hexagonal Y2CSe (space group P63/mmc, no. 194), neutral carbon monovacancy (VC), 32-atom cell by HSE06 => calculated HOMO-LUMO gap 0.000 eV